| compound | method | remark | distance to the nearest Te atom (at its lowest site) [Å] | height above the clean surface's outermost atom (at its lowest site) [Å] | Bader charge (at its lowest site) [e] | magnitude of its Hirshfeld spin moment (at its lowest site) [μB] |
|---|---|---|---|---|---|---|
| Co monomer on monolayer MoTe₂ | r²SCAN+rVV10 | the adatom is metastable, as it's lower once it enters or rearranges the surface | 2.36 | 0.96 | 0.12 | 1.27 |